DFT results

LDA predicts that Mg2HgO3 (space group C2/m, #12) (remark: doubtful: it includes the strain energy of another functional's geometry) has a heat of formation of -2.17 eV per atom.
r²SCAN+rVV10 gives CaNi2O5 (space group Pmmn, #59) (remark: doubtful: it includes the strain energy of another functional's geometry) a heat of formation of -1.42 eV per atom.
LDA gives TiHf2TaSe8 (space group P2/m, #10) (remark: doubtful: it includes the strain energy of another functional's geometry) a heat of formation of -1.12 eV per atom.
LDA gives MgZnSiO4 (space group Cm, #8) (remark: doubtful: it includes the strain energy of another functional's geometry) a heat of formation of -2.53 eV per atom.
AM05 gives V5InC2 (space group Immm) (remark: doubtful: it includes the strain energy of another functional's geometry) a heat of formation of -0.30 eV per atom.
r²SCAN+D3(BJ) gives a sheet of Zr2S3Se (space group C2/m) (1 layer) a heat of formation of -1.72 eV per atom.
r2SCAN gives Sc8SeS5 (space group Immm) a heat of formation of -1.77 eV per atom.
PBEsol gives YSc8 (space group I4/mmm) a heat of formation of 0.05 eV per atom.
HSE06 predicts that Ti6NbMoCo4 (space group I4/mmm, #139) has a heat of formation of -0.05 eV per atom.
r²SCAN+SOC predicts that Y2CuGa (space group P4/mmm, #123) has a heat of formation of -0.46 eV per atom.
PBEsol+D3(BJ) predicts that Rb2SrSnTe4 (space group I-42m, #121) (remark: doubtful: it includes the strain energy of another functional's geometry) has a heat of formation of -0.96 eV per atom.
optPBE-vdW predicts that Zr2CuAg3Si4 (space group C222, #21) has a heat of formation of -0.16 eV per atom.
PET-OMat-S (machine-learned potential) predicts that InCuHfS3 (space group P2_1/m, #11) has a heat of formation of -0.95 eV per atom.
vdW-DF-cx predicts that LaIr2In2 (space group I4/mmm) (remark: doubtful: it includes the strain energy of another functional's geometry) has a heat of formation of -0.36 eV per atom.
WC predicts that Hf6VAs2 (space group P-62m) (remark: doubtful: it includes the strain energy of another functional's geometry) has a heat of formation of -0.53 eV per atom.
r2SCAN gives SnPb5SeTe2S3 (space group Pm, #6) a heat of formation of -0.53 eV per atom.